Calculated properties

With hybrid DFT (HSE06), we obtain for Li2HfBr6 (space group R-3) a calculated band gap E_g of 4.05 eV.